Calculations on HfNb3CN3 (Pm-3m) with PBEsol+DMFT yield a maximum long-time d-shell magnetic moment in the paramagnetic phase of 0.115 μ_B, a largest instantaneous d-shell moment m_inst of 1.621 μ_B and an effective mass enhancement of 1.104.